Computed values

Crystal	System	Functional	Remark	Core-level W 4f7/2 binding energy (from the Fermi level, calibrated to one measured line) [eV]	Core-level W 4f7/2 binding-energy shift (relative to the substrate's own line) [eV]
bare W(110) slab	surface W atom (bonded to 10 W, and to Sn of the adsorbate; level with the adsorbate-free surface's top heavy atom; one of 2 alike) beside reacted SnCl4 (split into Sn (on W) and 4 × Cl (on W)), areal coverage of 0.88 per square nanometer	RPBE ΔSCF on r²SCAN+rVV10 geometries	its lab check passed, but had no case like this; other products may be lower	31.04	-0.35